Calculated properties

Task: estimate the PBEsol, harmonic result for LuOF (F-43m).
Answer: lowest Γ-point optical phonon frequency (PBEsol, negative if imaginary) 242 cm^-1, GGA-PBEsol frequency of the top Gamma-point phonon excluding the LO shift 450 cm^-1, PBEsol frequency of the softest cell-doubling mode (negative values denote imaginary modes) 90 cm^-1, most negative phonon frequency (PBEsol, 0 if no imaginary modes) 0 cm^-1, ω<sub>max</sub> (PBEsol phonons) 541 cm^-1 and centroid of the PBEsol phonon density of states 289 cm^-1

Task: estimate the PBEsol, harmonic result for BaMo2As2 (Immm).
Answer: lowest Γ-point optical phonon frequency (PBEsol, negative if imaginary) 84 cm^-1, GGA-PBEsol frequency of the top Gamma-point phonon excluding the LO shift 296 cm^-1, PBEsol frequency of the softest cell-doubling mode (negative values denote imaginary modes) 46 cm^-1, most negative phonon frequency (PBEsol, 0 if no imaginary modes) 0 cm^-1, ω<sub>max</sub> (PBEsol phonons) 300 cm^-1 and centroid of the PBEsol phonon density of states 165 cm^-1

Task: estimate the PBEsol, harmonic result for La<sub>2</sub>LuScO<sub>6</sub> (lanthanum lutetium scandium oxide) (C2/m, #12).
Answer: lowest Γ-point optical phonon frequency (PBEsol, negative if imaginary) -15 cm^-1, GGA-PBEsol frequency of the top Gamma-point phonon excluding the LO shift 668 cm^-1, PBEsol frequency of the softest cell-doubling mode (negative values denote imaginary modes) -92 cm^-1, most negative phonon frequency (PBEsol, 0 if no imaginary modes) -92 cm^-1 and ω<sub>max</sub> (PBEsol phonons) 674 cm^-1

Task: estimate the PBEsol, harmonic result for LuPdTe (lutetium palladium telluride) (F-43m, #216).
Answer: lowest Γ-point optical phonon frequency (PBEsol, negative if imaginary) 109 cm^-1, GGA-PBEsol frequency of the top Gamma-point phonon excluding the LO shift 131 cm^-1, PBEsol frequency of the softest cell-doubling mode (negative values denote imaginary modes) -23 cm^-1, most negative phonon frequency (PBEsol, 0 if no imaginary modes) -23 cm^-1 and ω<sub>max</sub> (PBEsol phonons) 144 cm^-1

Q: What does PBEsol, harmonic give for Na<sub>2</sub>CaCl<sub>4</sub> (sodium calcium chloride) (Pbam, #55)?
A: The lowest Γ-point optical phonon frequency (PBEsol, negative if imaginary) is 42 cm^-1, the GGA-PBEsol frequency of the top Gamma-point phonon excluding the LO shift is 279 cm^-1, the PBEsol frequency of the softest cell-doubling mode (negative values denote imaginary modes) is 28 cm^-1, the most negative phonon frequency (PBEsol, 0 if no imaginary modes) is 0 cm^-1, the ω<sub>max</sub> (PBEsol phonons) is 295 cm^-1 and the centroid of the PBEsol phonon density of states is 143 cm^-1.

Task: estimate the PBEsol, harmonic result for Ba2Pt2H (P-6m2).
Answer: lowest Γ-point optical phonon frequency (PBEsol, negative if imaginary) -44 cm^-1, GGA-PBEsol frequency of the top Gamma-point phonon excluding the LO shift 1745 cm^-1, PBEsol frequency of the softest cell-doubling mode (negative values denote imaginary modes) -77 cm^-1 and ω<sub>max</sub> (PBEsol phonons) 1968 cm^-1

Q: What does PBEsol, harmonic give for the La-Lu-Cu compound LaLuCu<sub>2</sub> (Fm-3m, #225)?
A: The lowest Γ-point optical phonon frequency (PBEsol, negative if imaginary) is 70 cm^-1, the GGA-PBEsol frequency of the top Gamma-point phonon excluding the LO shift is 135 cm^-1, the PBEsol frequency of the softest cell-doubling mode (negative values denote imaginary modes) is 21 cm^-1, the most negative phonon frequency (PBEsol, 0 if no imaginary modes) is 0 cm^-1, the ω<sub>max</sub> (PBEsol phonons) is 135 cm^-1 and the centroid of the PBEsol phonon density of states is 86 cm^-1.